Computed values

Formula  Symmetry  Functional  Color coordinate L*  CIELAB a* (+ red, − green)  CIELAB b* (+ yellow, − blue)  C* value in CIELAB color space
tetragonal CaMgPt₂Ga  No. 119  r2SCAN  79  2  7  7